Task: estimate the r2SCAN on r2SCAN+rVV10 geometries result for a Cl atom (in Cl4Mo; bonded to Mo) of reacted MoCl5 (split into Cl4Mo (on Ir and O) and Cl (on Ir)) on (111) surface of iridium with 25% of its fcc hollows occupied by oxygen in a 2×2 superstructure (at a coverage of 0.98/nm²) (remark: other products may be lower).
Answer: atoms-in-molecules (AIM) charge on Cl in the ground state -0.46 e, Bader charge of Cl with the core hole (hole charge included) 0.05 e and number of electrons gained by the adsorbate on core-hole formation from Bader analysis, which overestimates the charge transfer 0.89

Task: estimate the HSE06 result for P on Si's site next to Y on Hf's site in HfSiO4 [I41/amd] (charge -1, spin 1/2, about C1 symmetry, nucleus: O with 1 P at 1.68 Å and 2 Hf at 2.11 to 2.18 Å, 1.68 Å from the atom with the most spin) (remark: this charge is never the stable one).
Answer: net p-electron spin within the atom's projector augmented-wave sphere 0.119 electrons